crystal & symmetry & theory & remark & result \\
\hline
ZrTi3N2 & Imma & r2SCAN+D3(BJ) & - & D(E) averaged from about 0.4 eV below to about 0.4 eV above E_F 0.480 states/eV per atom \\
Ba3Hf3Sb5P & Cm & r2SCAN+SOC & - & D(E) averaged from about 0.4 eV below to about 0.4 eV above E_F 0.221 states/eV per atom \\
Zn7S5SeTe & R3m, No. 160 & DFT-HSE06 & - & D(E) averaged from about 0.4 eV below to about 0.4 eV above E_F 0.098 states/eV per atom \\
Zr6Ti4MgAg & I4/mmm, No. 139 & HISS & - & D(E) averaged from about 0.4 eV below to about 0.4 eV above E_F 0.790 states/eV per atom \\
Nb2SbAu9 & P-3m1, No. 164 & rVV10 & doubtful: a missing or small moment may come from starting with too little spin, or none & D(E) averaged from about 0.4 eV below to about 0.4 eV above E_F 0.919 states/eV per atom \\
Cu4SnPbS6 & Cm, No. 8 & r2SCAN+rVV10 & - & D(E) averaged from about 0.4 eV below to about 0.4 eV above E_F 0.392 states/eV per atom \\
NbIn3 & Fmmm, No. 69 & DFT-PBEsol & - & D(E) averaged from about 0.4 eV below to about 0.4 eV above E_F 0.304 states/eV per atom; frequency of the highest optical mode at Γ in the computed cell 192.1 1/cm \\
Ti4RuIrSi4 & C2/m, No. 12 & vdW-DF2 & - & D(E) averaged from about 0.4 eV below to about 0.4 eV above E_F 0.836 states/eV per atom; energy relative to the composition-weighted average of Ti2IrSi2 and Ti2RuSi2 in their Immm forms -0.196 meV per atom \\
ordered Sc2HfAl0.5In0.5C & I4/mmm, No. 139 & DFT-HSE06 & - & D(E) averaged from about 0.4 eV below to about 0.4 eV above E_F 0.323 states/eV per atom; arithmetic mean of the Voigt and Reuss shear moduli 101.8 GPa; modulus of elasticity (Hill average) 239.3 GPa; frequency of the highest optical mode at Γ in the computed cell 580.6 1/cm; energy relative to the composition-weighted average of Sc2HfInC and Sc2HfAlC in their P4/mmm forms 1.343 meV per atom; polycrystalline Poisson's ratio ν (Hill average) 0.175 \\
NiPdIn2 & P4/mmm, No. 123 & DFT-PBEsol & - & D(E) averaged from about 0.4 eV below to about 0.4 eV above E_F 0.426 states/eV per atom; frequency of the highest optical mode at Γ in the computed cell 207.9 1/cm; energy relative to the composition-weighted average of PdIn and NiIn in their Pm-3m forms 27.59 meV per atom \\
CaCoAuGe2 & F222, No. 22 & MS1 & - & D(E) averaged from about 0.4 eV below to about 0.4 eV above E_F 0.384 states/eV per atom; near-E_F spin polarization -0.58 %; max. atomic spin moment m_s 1.597 μB \\
TiVRhPt & Pmmm & DFT-r2SCAN & - & D(E) averaged from about 0.4 eV below to about 0.4 eV above E_F 1.052 states/eV per atom; frequency of the highest optical mode at Γ in the computed cell 289.4 1/cm; energy relative to the composition-weighted average of V2RhPt and Ti2RhPt in their P4/mmm forms 27.15 meV per atom \\